{"compound": "Si", "space_group": "Fd-3m", "system": "lanthanum interstitial at the 90° Shockley partial, Burgers vector 1/6⟨112⟩, line along ⟨110⟩, glide plane (111), core structure: glide set, with the single-period reconstruction, one defect per 15.4 Å of line", "method": "HSE06 on r2SCAN geometries", "remark": "not checked against measurements", "most stable charge state (at the core, Fermi level at mid-gap) [e]": 1, "most stable charge state (in the bulk, Fermi level at mid-gap) [e]": 1, "transition level above the bulk valence band (+3/+2, at the core) [eV]": 0.30, "transition level above the bulk valence band (+2/+1, at the core) [eV]": 0.48, "transition level above the bulk valence band (+3/+1, in the bulk) [eV]": 0.13, "transition level above the bulk valence band (+1/0, in the bulk) [eV]": 0.67}